Relaxed structures from a DFT study of the reaction N-H* + W(NtBu)2(NMe2)2 → N-W(NtBu)(NHtBu)(NMe2)2* (addition across a double bond) on β-Si3N4(0001) with 6.0 NH2 and 6.0 NH per nm²

They can include metastable forms, forms that only their symmetry keeps from distorting, and reference structures, such as a clean host or a free molecule. Many lattices were held, and may come from another functional. Learned potentials proposed many of the starting structures, and made any amorphous part.

A slab (12 C, 75 H, 73 N, 45 Si and 1 W atoms), relaxed in r2SCAN+rVV10 with the first 60 atoms held:
206
Lattice="13.1581 0 0 -6.5791 11.3953 0 0 0 30" pbc="T T F"
H 10.907 0.976 6
H 6.859 1.361 6
H 1.971 1.461 6
H 4.328 4.775 6
H 0.28 5.159 6
H 8.55 5.26 6
H -2.251 8.573 6
H 6.859 8.958 6
H 1.971 9.058 6
H 4.546 1.866 6.36
H -0.657 2.727 6.36
H 9.269 3.005 6.359
H -2.033 5.664 6.36
H 5.922 6.525 6.36
H 2.689 6.803 6.359
H 4.546 9.463 6.36
H -0.657 10.323 6.36
H -3.89 10.602 6.359
N 8.772 0 7.197
Si 10.487 0.212 7.197
Si 7.731 1.379 7.197
Si 1.52 2.207 7.197
N -0.203 2.392 7.197
N 4.609 2.426 7.197
N 8.752 2.779 7.197
N 2.193 3.798 7.197
Si 3.908 4.011 7.197
Si 1.152 5.177 7.197
Si 8.099 6.006 7.197
N -1.97 6.225 7.197
N 6.376 6.191 7.197
N 2.173 6.577 7.197
N -4.386 7.597 7.197
Si -2.672 7.809 7.197
Si 7.731 8.975 7.197
Si 1.52 9.804 7.197
N -0.203 9.989 7.197
N 4.609 10.023 7.197
N -4.406 10.375 7.197
N 4.386 0 8.649
N 10.985 1.02 8.649
N 1.97 1.372 8.649
N 6.783 1.406 8.649
Si 5.059 1.591 8.649
Si -1.152 2.42 8.649
Si 9.251 3.586 8.649
N -2.193 3.799 8.649
N 4.406 4.818 8.649
N 0.203 5.205 8.649
N 8.549 5.171 8.649
Si -1.52 5.389 8.649
Si 5.427 6.218 8.649
Si 2.672 7.384 8.649
N 4.386 7.597 8.649
N -2.173 8.617 8.649
N 1.97 8.969 8.649
N 6.782 9.003 8.649
Si 5.059 9.188 8.649
Si -1.152 10.017 8.649
Si -3.908 11.183 8.649
N 8.772 0 10.129
Si 10.494 0.2 10.102
Si 7.739 1.39 10.101
Si 1.505 2.208 10.101
N -0.219 2.392 10.094
N 4.617 2.414 10.094
N 8.761 2.793 10.095
N 2.193 3.799 10.131
Si 3.914 3.998 10.101
Si 1.159 5.189 10.102
Si 8.085 6.005 10.102
N -1.962 6.211 10.095
N 6.361 6.189 10.094
N 2.181 6.59 10.094
N -4.386 7.597 10.131
Si -2.664 7.797 10.101
Si 7.738 8.987 10.101
Si 1.506 9.804 10.101
N -0.219 9.989 10.093
N 4.617 10.009 10.094
N -4.399 10.39 10.094
N 4.387 0.002 11.644
N 10.993 1 11.556
N 1.95 1.377 11.556
N 6.796 1.424 11.555
Si 5.077 1.589 11.554
Si -1.163 2.407 11.556
Si 9.247 3.6 11.558
N -2.192 3.798 11.647
N 4.413 4.799 11.556
N 0.216 5.22 11.557
N 8.53 5.173 11.558
Si -1.504 5.385 11.556
Si 5.416 6.205 11.555
Si 2.667 7.4 11.554
N 4.386 7.594 11.645
N -2.167 8.6 11.555
N 1.948 8.971 11.555
N 6.794 9.018 11.555
Si 5.073 9.181 11.555
Si -1.163 10.008 11.554
Si -3.91 11.201 11.554
N -0.157 2.427 12.937
N 4.561 2.45 12.937
N 8.76 2.724 12.943
N -2.019 6.249 12.938
N 6.421 6.222 12.938
N 2.182 6.519 12.937
N -0.16 10.025 12.936
N 4.556 10.038 12.936
N -4.398 10.323 12.935
Si 10.479 0.221 13.019
Si 7.727 1.363 13.016
Si 1.536 2.21 13.018
Si 3.898 4.022 13.017
Si 1.146 5.161 13.019
Si 8.116 6.009 13.019
Si -2.683 7.823 13.015
Si 7.727 8.964 13.013
Si 1.535 9.811 13.016
N 8.773 0.002 13.171
N 2.194 3.798 13.183
N -4.387 7.598 13.18
H 4.139 1.815 13.617
H 9.522 2.663 13.621
H -0.497 3.103 13.622
H -2.442 5.617 13.619
H 2.948 6.46 13.609
H 6.085 6.908 13.615
H 4.124 9.409 13.616
H -3.637 10.27 13.615
H -0.491 10.719 13.609
N 10.938 1.098 14.432
N 6.72 1.286 14.419
N 2.097 1.375 14.425
N 4.341 4.926 14.424
N 0.146 5.099 14.43
N 8.674 5.175 14.427
N -2.241 8.73 14.419
N 6.732 8.907 14.427
N 2.089 8.971 14.413
H 1.789 0.419 14.547
H 11.927 1.307 14.498
H 8.373 4.217 14.545
H 5.326 5.126 14.548
H -0.527 5.845 14.546
H 1.804 8.003 14.486
H -1.26 8.954 14.525
H 6.051 9.648 14.545
H 6.05 2.032 14.552
H 10.609 0.651 15.287
H 7.227 1.083 15.271
H 2.018 1.904 15.283
H 3.922 4.588 15.281
H 0.656 4.931 15.288
H 8.586 5.702 15.287
H -2.631 8.376 15.283
H 7.264 8.763 15.277
H 1.99 9.455 15.3
H 5.117 7.479 15.855
H 3.39 7.691 16.148
H 0.281 7.869 16.136
H -0.359 10.329 16.319
H 9.358 2.095 16.545
C 4.351 7.555 16.638
H 11.734 1.768 17
H 8.193 0.889 17.156
H 4.339 6.607 17.2
C 0.126 7.743 17.21
C 9.144 1.384 17.357
H -0.895 7.379 17.37
H 6.73 8.417 17.434
C -0.581 10.147 17.374
N 10.205 0.394 17.46
N 4.642 8.671 17.528
H -1.629 9.839 17.453
H 0.826 6.987 17.577
N 1.711 9.49 17.747
H 12.287 0.276 17.776
C 11.483 1.02 17.766
H -0.457 11.087 17.92
C 0.345 9.069 17.95
C 5.928 8.496 18.182
W 3.348 9.974 18.219
H 9.036 1.96 18.291
H 11.468 1.525 18.745
H 5.945 7.574 18.784
H 6.155 9.336 18.84
C 0.073 8.882 19.444
H -0.968 8.589 19.615
H 0.726 8.106 19.85
H 0.271 9.812 19.983
N 3.612 10.098 19.959
H 9.848 0.968 21.332
C 3.646 10.229 21.388
H 5.553 11.262 21.353
H 5.686 9.504 21.544
H 1.806 11.372 21.47
H 3.578 8.086 21.706
C 9.424 0.074 21.797
H 1.992 8.875 21.754
C 5.106 10.386 21.83
C 3.041 8.979 22.036
H 9.438 0.205 22.884
H 5.171 10.506 22.915
H 3.105 9.043 23.126

A slab (12 C, 75 H, 73 N, 45 Si and 1 W atoms), relaxed in r2SCAN+rVV10 with the first 60 atoms held:
206
Lattice="13.1581 0 0 -6.5791 11.3953 0 0 0 30" pbc="T T F"
H 10.907 0.976 6
H 6.859 1.361 6
H 1.971 1.461 6
H 4.328 4.775 6
H 0.28 5.159 6
H 8.55 5.26 6
H -2.251 8.573 6
H 6.859 8.958 6
H 1.971 9.058 6
H 4.546 1.866 6.36
H -0.657 2.727 6.36
H 9.268 3.005 6.359
H -2.033 5.664 6.36
H 5.922 6.525 6.36
H 2.69 6.803 6.359
H 4.546 9.463 6.36
H -0.657 10.323 6.36
H -3.89 10.602 6.359
N 8.772 0 7.197
Si 10.487 0.212 7.197
Si 7.731 1.378 7.197
Si 1.52 2.207 7.197
N -0.203 2.392 7.197
N 4.609 2.426 7.197
N 8.752 2.779 7.197
N 2.193 3.798 7.197
Si 3.908 4.011 7.197
Si 1.152 5.177 7.197
Si 8.099 6.006 7.197
N -1.97 6.225 7.197
N 6.376 6.19 7.197
N 2.173 6.577 7.197
N -4.386 7.597 7.197
Si -2.672 7.809 7.197
Si 7.731 8.975 7.197
Si 1.52 9.804 7.197
N -0.203 9.989 7.197
N 4.609 10.023 7.197
N -4.406 10.375 7.197
N 4.386 0 8.649
N 10.985 1.02 8.649
N 1.97 1.372 8.649
N 6.782 1.406 8.649
Si 5.059 1.591 8.649
Si -1.152 2.42 8.649
Si 9.251 3.586 8.649
N -2.193 3.798 8.649
N 4.406 4.818 8.649
N 0.203 5.205 8.649
N 8.549 5.171 8.649
Si -1.52 5.39 8.649
Si 5.427 6.218 8.649
Si 2.672 7.384 8.649
N 4.386 7.597 8.649
N -2.173 8.617 8.649
N 1.97 8.969 8.649
N 6.782 9.003 8.649
Si 5.059 9.188 8.649
Si -1.152 10.017 8.649
Si -3.908 11.183 8.649
N 8.772 -0.001 10.129
Si 10.493 0.2 10.101
Si 7.738 1.39 10.101
Si 1.505 2.208 10.102
N -0.22 2.391 10.095
N 4.616 2.413 10.094
N 8.761 2.791 10.094
N 2.192 3.798 10.131
Si 3.913 3.998 10.102
Si 1.158 5.189 10.102
Si 8.085 6.006 10.101
N -1.962 6.211 10.095
N 6.36 6.189 10.095
N 2.181 6.59 10.095
N -4.385 7.597 10.129
Si -2.664 7.797 10.1
Si 7.739 8.987 10.099
Si 1.506 9.804 10.102
N -0.219 9.989 10.094
N 4.617 10.01 10.094
N -4.398 10.39 10.094
N 4.387 0.001 11.649
N 10.99 1.002 11.556
N 1.951 1.376 11.557
N 6.795 1.422 11.553
Si 5.075 1.589 11.556
Si -1.163 2.407 11.558
Si 9.246 3.6 11.556
N -2.193 3.797 11.648
N 4.408 4.8 11.556
N 0.215 5.218 11.557
N 8.53 5.173 11.555
Si -1.505 5.384 11.556
Si 5.414 6.205 11.556
Si 2.667 7.399 11.557
N 4.385 7.596 11.648
N -2.166 8.599 11.554
N 1.951 8.972 11.556
N 6.794 9.016 11.55
Si 5.074 9.183 11.555
Si -1.162 10.006 11.556
Si -3.912 11.199 11.556
N -0.161 2.416 12.942
N 4.562 2.453 12.938
N 8.753 2.728 12.94
N -2.019 6.248 12.938
N 6.418 6.215 12.938
N 2.176 6.522 12.94
N -0.158 10.021 12.941
N 4.563 10.046 12.938
N -4.404 10.32 12.935
Si 10.476 0.224 13.017
Si 7.724 1.365 13.015
Si 1.535 2.208 13.021
Si 3.896 4.025 13.019
Si 1.144 5.162 13.02
Si 8.112 6.004 13.016
Si -2.688 7.819 13.01
Si 7.725 8.958 13.009
Si 1.539 9.808 13.019
N 8.772 0.002 13.171
N 2.191 3.798 13.183
N 8.769 7.592 13.173
H 4.145 1.819 13.621
H 9.511 2.679 13.623
H -0.501 3.093 13.626
H -2.445 5.614 13.617
H 2.939 6.466 13.616
H 6.085 6.904 13.615
H 4.13 9.416 13.616
H -3.646 10.267 13.617
H -0.479 10.733 13.601
N 10.908 1.113 14.436
N 6.719 1.28 14.416
N 2.099 1.373 14.426
N 4.333 4.932 14.424
N 0.141 5.096 14.427
N 8.674 5.178 14.427
N -2.245 8.734 14.407
N 6.722 8.877 14.41
N 2.11 8.984 14.424
H 1.823 8.021 14.537
H -1.264 8.972 14.482
H 6.048 9.618 14.547
H 1.786 0.419 14.552
H 11.89 1.31 14.582
H 6.06 2.032 14.565
H 8.363 4.225 14.564
H 5.313 5.147 14.555
H -0.532 5.841 14.551
H 10.475 0.75 15.278
H 7.216 1.047 15.268
H 2.021 1.904 15.284
H 3.902 4.616 15.284
H 0.637 4.895 15.286
H 8.594 5.717 15.28
H -2.613 8.388 15.283
H 7.219 8.668 15.265
H 2.005 9.501 15.292
H 4.116 8.104 15.974
H -0.873 10.556 16.023
H -0.022 8.237 16.106
H 9.042 2.317 16.163
H 5.115 10.379 16.561
H 5.513 7.274 16.677
C 4.531 7.704 16.902
H 7.628 2.804 17.124
C 8.721 2.796 17.092
H 9.077 3.831 17.073
C -0.664 10.613 17.099
C 0.232 8.376 17.167
H 11.149 1.505 17.336
H 3.876 6.903 17.257
H 6.546 9.59 17.259
H 6.112 0.26 17.354
H 1.124 7.784 17.384
N 0.469 9.779 17.464
C 5.533 9.943 17.474
H -1.575 10.294 17.631
H -0.604 7.979 17.765
C 4.647 8.798 17.97
C 10.82 2.038 18.231
H 11.22 3.056 18.19
H 5.592 10.727 18.233
C 9.291 2.062 18.311
N 3.332 9.293 18.27
N 8.768 0.723 18.357
W 1.966 10.373 18.59
H 11.235 1.53 19.106
H 6.245 7.822 19.072
C 5.238 8.209 19.257
C 8.857 2.788 19.592
H 9.241 3.812 19.603
H 4.616 7.387 19.62
H 7.766 2.826 19.656
H 5.293 8.973 20.037
H 9.237 2.262 20.472
N 1.528 10.102 20.482
H 7.067 0.528 20.633
H 2.506 8.26 20.702
C 0.749 11.06 21.246
C 1.91 8.958 21.288
H -0.181 10.604 21.616
H 1.022 8.429 21.666
H 7.893 0.02 22.121
H 2.498 9.276 22.163

A slab (12 C, 75 H, 73 N, 45 Si and 1 W atoms), relaxed in r2SCAN+rVV10 with the first 60 atoms held:
206
Lattice="13.1581 0 0 -6.5791 11.3953 0 0 0 30" pbc="T T F"
H 10.907 0.976 6
H 6.859 1.361 6
H 1.971 1.461 6
H 4.328 4.775 6
H 0.28 5.159 6
H 8.55 5.26 6
H -2.251 8.573 6
H 6.859 8.958 6
H 1.971 9.058 6
H 4.546 1.866 6.36
H -0.657 2.727 6.36
H 9.269 3.005 6.359
H -2.033 5.664 6.36
H 5.922 6.525 6.36
H 2.689 6.803 6.359
H 4.546 9.463 6.36
H -0.657 10.323 6.36
H -3.89 10.602 6.359
N 8.772 0 7.197
Si 10.487 0.212 7.197
Si 7.731 1.379 7.197
Si 1.52 2.207 7.197
N -0.203 2.392 7.197
N 4.609 2.426 7.197
N 8.752 2.779 7.197
N 2.193 3.798 7.197
Si 3.908 4.011 7.197
Si 1.152 5.177 7.197
Si 8.099 6.006 7.197
N -1.97 6.225 7.197
N 6.376 6.191 7.197
N 2.173 6.577 7.197
N -4.386 7.597 7.197
Si -2.672 7.809 7.197
Si 7.731 8.975 7.197
Si 1.52 9.804 7.197
N -0.203 9.989 7.197
N 4.609 10.023 7.197
N -4.406 10.375 7.197
N 4.386 0 8.649
N 10.985 1.02 8.649
N 1.97 1.372 8.649
N 6.783 1.406 8.649
Si 5.059 1.591 8.649
Si -1.152 2.42 8.649
Si 9.251 3.586 8.649
N -2.193 3.799 8.649
N 4.406 4.818 8.649
N 0.203 5.205 8.649
N 8.549 5.171 8.649
Si -1.52 5.389 8.649
Si 5.427 6.218 8.649
Si 2.672 7.384 8.649
N 4.386 7.597 8.649
N -2.173 8.617 8.649
N 1.97 8.969 8.649
N 6.782 9.003 8.649
Si 5.059 9.188 8.649
Si -1.152 10.017 8.649
Si -3.908 11.183 8.649
Si 10.493 0.199 10.1
Si 7.743 1.388 10.092
Si 1.504 2.21 10.099
N -0.22 2.395 10.092
N 4.609 2.413 10.084
N 8.762 2.792 10.095
N 2.189 3.803 10.13
Si 3.911 3.998 10.097
Si 1.157 5.196 10.104
Si 8.084 6.006 10.101
N -1.966 6.208 10.094
N 6.358 6.191 10.096
N 2.177 6.602 10.106
N 8.77 7.597 10.13
Si -2.666 7.795 10.098
Si 7.736 8.987 10.1
Si 1.511 9.797 10.123
N -0.213 9.978 10.093
N 4.614 10.006 10.096
N -4.402 10.388 10.089
N 2.195 11.391 10.133
N 1.951 1.374 11.549
N 6.789 1.422 11.526
Si 5.071 1.571 11.531
N -2.166 8.594 11.548
Si -3.907 11.198 11.545
N 10.991 1.003 11.551
Si -1.166 2.411 11.553
Si 9.235 3.6 11.563
N 4.411 4.797 11.553
N 0.211 5.227 11.557
N 8.527 5.176 11.557
Si -1.511 5.385 11.558
Si 5.413 6.204 11.557
Si 2.658 7.408 11.577
N 1.949 8.982 11.607
N 6.791 9.021 11.555
Si 5.069 9.181 11.557
Si -1.155 9.994 11.552
N -2.189 11.381 11.625
N 10.957 3.797 11.656
N 4.381 7.593 11.662
N -0.153 2.428 12.926
N 4.526 2.421 12.897
N 8.716 2.736 12.949
N 6.42 6.224 12.939
N -2.028 6.253 12.938
N -0.165 10.014 12.944
N 4.545 10.048 12.934
N -4.393 10.327 12.927
Si 10.476 0.236 13.015
Si 7.69 1.364 12.998
Si 1.537 2.208 13.011
Si 3.896 3.995 12.999
Si 1.135 5.155 13.022
Si 8.115 6.013 13.018
N 2.175 6.523 12.97
Si -2.687 7.828 13.008
Si 7.732 8.972 13.008
Si 1.528 9.829 13.097
N 8.768 0.031 13.184
N 2.191 3.8 13.18
N -4.39 7.603 13.174
H 4.113 1.787 13.582
H 9.474 2.673 13.631
H -0.486 3.119 13.603
H -2.464 5.621 13.613
H 2.959 6.402 13.612
H 6.088 6.908 13.619
H 4.164 9.423 13.641
H -3.629 10.269 13.602
H -0.53 10.703 13.603
N 6.611 1.22 14.328
N 10.974 1.123 14.405
N 2.094 1.373 14.419
N 4.399 4.832 14.412
N 0.097 5.054 14.397
N 8.682 5.194 14.429
H 1.943 8.067 14.427
N -2.258 8.752 14.401
N 6.745 8.94 14.426
H 1.794 0.414 14.536
H 11.96 1.349 14.458
H 5.938 1.947 14.513
H 5.387 5.035 14.496
H -0.583 5.794 14.505
H -1.275 8.957 14.537
H 6.11 9.721 14.54
H 8.39 4.238 14.576
N 1.988 9.076 14.593
H 4.321 7.237 14.835
H 6.956 0.772 15.165
H 10.62 0.766 15.286
H 2.006 1.898 15.279
H 4.014 4.479 15.277
H 0.562 4.855 15.272
H 8.63 5.733 15.284
H -2.693 8.436 15.257
H 7.262 8.765 15.279
H 8.78 0.196 15.45
H 7.959 2.477 15.786
C 4.32 7.52 15.893
H 4.69 8.549 15.939
H 2.257 5.484 16.142
H -0.897 7.283 16.117
H 9.656 2.475 16.285
H 5.057 6.881 16.403
N 2.133 11.273 16.415
N 3.017 7.433 16.509
C 8.628 2.361 16.639
W 2.181 9.242 16.641
H -1.548 9.801 16.755
C 2.626 6.126 16.958
H 4.761 10.915 16.986
H 6.258 0.87 17.056
C -0.922 7.069 17.187
C 8.429 1.014 17.346
H 8.423 3.173 17.344
H 3.48 5.603 17.418
H -0.235 6.245 17.388
H -1.931 6.744 17.46
N 0.76 8.779 17.541
H 1.836 6.211 17.706
H 5.62 9.521 17.677
C -1.585 9.414 17.775
C 6.991 0.907 17.866
C 4.811 10.251 17.853
C -0.532 8.318 17.988
H -2.583 9.005 17.963
N 3.542 9.601 18.076
H 10.379 1.232 18.294
H 6.749 1.757 18.512
H -1.427 10.247 18.46
H 0.311 11.386 18.452
C 9.342 1.045 18.578
H 5.109 10.849 18.728
H 4.225 7.802 18.957
H 9.294 0.116 19.145
H 9.022 1.869 19.224
C 3.621 8.695 19.199
C -0.439 7.974 19.478
H 2.627 8.354 19.49
H 0.288 7.173 19.642
H -1.411 7.641 19.853
H -0.124 8.849 20.052
H 4.091 9.19 20.063

A slab (12 C, 75 H, 73 N, 45 Si and 1 W atoms), relaxed in r2SCAN+rVV10 with the first 60 atoms held:
206
Lattice="13.1581 0 0 -6.5791 11.3953 0 0 0 30" pbc="T T F"
H 10.907 0.976 6
H 6.859 1.361 6
H 1.971 1.461 6
H 4.328 4.775 6
H 0.28 5.159 6
H 8.55 5.26 6
H -2.251 8.573 6
H 6.859 8.958 6
H 1.971 9.058 6
H 4.546 1.866 6.36
H -0.657 2.727 6.36
H 9.269 3.005 6.359
H -2.033 5.664 6.36
H 5.922 6.525 6.36
H 2.689 6.803 6.359
H 4.546 9.463 6.36
H -0.657 10.323 6.36
H -3.89 10.602 6.359
N 8.772 0 7.197
Si 10.487 0.212 7.197
Si 7.731 1.379 7.197
Si 1.52 2.207 7.197
N -0.203 2.392 7.197
N 4.609 2.426 7.197
N 8.752 2.779 7.197
N 2.193 3.798 7.197
Si 3.908 4.011 7.197
Si 1.152 5.177 7.197
Si 8.099 6.006 7.197
N -1.97 6.225 7.197
N 6.376 6.191 7.197
N 2.173 6.577 7.197
N -4.386 7.597 7.197
Si -2.672 7.809 7.197
Si 7.731 8.975 7.197
Si 1.52 9.804 7.197
N -0.203 9.989 7.197
N 4.609 10.023 7.197
N -4.406 10.375 7.197
N 4.386 0 8.649
N 10.985 1.02 8.649
N 1.97 1.372 8.649
N 6.783 1.406 8.649
Si 5.059 1.591 8.649
Si -1.152 2.42 8.649
Si 9.251 3.586 8.649
N -2.193 3.799 8.649
N 4.406 4.818 8.649
N 0.203 5.205 8.649
N 8.549 5.171 8.649
Si -1.52 5.389 8.649
Si 5.427 6.218 8.649
Si 2.672 7.384 8.649
N 4.386 7.597 8.649
N -2.173 8.617 8.649
N 1.97 8.969 8.649
N 6.782 9.003 8.649
Si 5.059 9.188 8.649
Si -1.152 10.017 8.649
Si -3.908 11.183 8.649
Si 10.494 0.199 10.106
Si 7.742 1.385 10.093
Si 1.501 2.208 10.1
N -0.224 2.389 10.097
N 4.61 2.411 10.085
N 8.763 2.79 10.088
N 2.191 3.8 10.13
Si 3.912 3.996 10.096
Si 1.161 5.195 10.101
Si 8.085 6.01 10.098
N -1.961 6.211 10.094
N 6.359 6.191 10.094
N 2.181 6.6 10.104
N -4.388 7.599 10.126
Si -2.667 7.795 10.099
Si 7.735 8.987 10.101
Si 1.51 9.797 10.124
N -0.216 9.98 10.096
N 4.617 10.007 10.098
N -4.404 10.389 10.09
N 2.195 11.39 10.133
N 6.793 1.421 11.532
Si 5.075 1.569 11.532
Si 9.251 3.608 11.539
N 8.54 5.183 11.549
Si -1.168 9.999 11.547
Si -3.916 11.199 11.546
N 10.982 0.996 11.566
N 1.941 1.372 11.553
Si -1.169 2.399 11.561
N -2.189 3.8 11.646
N 4.416 4.792 11.552
N 0.22 5.228 11.556
Si -1.501 5.386 11.554
Si 5.415 6.204 11.554
Si 2.663 7.408 11.574
N -2.172 8.594 11.553
N 1.937 8.977 11.608
N 6.795 9.017 11.559
Si 5.074 9.185 11.562
N -2.199 11.384 11.623
N 4.385 7.596 11.66
N -0.164 2.422 12.944
N 4.519 2.408 12.902
N 8.739 2.736 12.904
N 6.428 6.224 12.932
N -2.018 6.25 12.936
N -0.182 10.025 12.937
N 4.557 10.055 12.939
N -4.396 10.323 12.929
Si 10.458 0.226 13.044
Si 7.714 1.374 13.003
Si 1.53 2.202 13.018
Si 3.898 3.989 12.997
Si 1.147 5.154 13.017
Si 8.122 6.008 13.013
N 2.201 6.508 12.962
Si -2.678 7.823 13.016
Si 7.731 8.965 13.016
Si 1.505 9.816 13.1
N 8.751 0.012 13.194
N 2.193 3.791 13.18
N -4.383 7.598 13.184
H 4.068 1.776 13.566
H 9.424 2.807 13.649
H -0.478 3.138 13.603
H -2.43 5.614 13.62
H 2.992 6.377 13.597
H 6.093 6.903 13.617
H -3.644 10.297 13.617
H 4.242 9.434 13.681
H -0.636 10.535 13.686
H 1.962 7.985 14.304
N 2.099 1.37 14.425
N 6.783 1.493 14.424
H 5.951 2.067 14.373
N 4.413 4.833 14.398
N 0.113 5.068 14.397
N 8.66 5.166 14.428
N -2.238 8.715 14.435
N 6.748 8.923 14.434
N 10.953 0.986 14.499
H 5.399 5.054 14.457
H -0.536 5.834 14.511
H 1.761 0.428 14.569
H 11.858 1.429 14.551
H 8.257 4.254 14.603
N 1.908 8.977 14.561
H 6.125 9.705 14.597
H -1.254 8.796 14.666
H 4.324 7.379 14.874
H 6.651 0.68 15.006
H 10.278 1.397 15.125
H 2.036 1.915 15.276
H 4.064 4.467 15.273
H 0.606 4.892 15.263
H 8.642 5.73 15.269
H -2.771 8.44 15.251
H 7.25 8.678 15.278
H 8.337 0.079 15.765
C 4.271 7.458 15.967
H 2.375 5.267 16.125
H 4.641 8.457 16.229
H -1.404 6.812 16.296
H 4.964 6.713 16.38
H 8.035 2.246 16.477
N 2.93 7.291 16.482
N 1.348 10.948 16.534
H 5.701 1.416 16.581
W 1.861 8.994 16.6
C 2.615 5.965 16.944
H 3.946 11.253 16.914
H -0.345 5.728 17.214
H -2.016 9.107 17.243
H -1.186 11.188 17.218
C -1.119 6.493 17.302
C 5.91 0.734 17.406
C 8.167 1.821 17.477
H 3.463 5.528 17.496
N 0.512 8.3 17.479
C 7.423 0.485 17.582
H 1.753 6 17.613
H 9.233 1.689 17.68
H 5.22 10.31 17.692
H -1.99 6.04 17.785
C 4.175 10.653 17.794
N 3.277 9.529 17.908
C -0.624 7.69 18.121
H 7.77 2.535 18.207
C -1.761 8.713 18.23
H 5.491 1.182 18.313
H 4.57 8.061 18.734
H -2.647 8.235 18.658
H 4.143 11.301 18.688
H -1.479 9.551 18.869
C 3.664 8.642 18.981
C 1.047 11.325 18.997
H 0.563 10.354 19.116
H 2.866 7.935 19.212
H 2.101 11.2 19.238
H 0.568 6.476 19.48
C -0.22 7.232 19.529
H 7.186 0.626 19.716
H 3.885 9.219 19.893
H -1.079 6.799 20.05
H 0.152 8.078 20.112
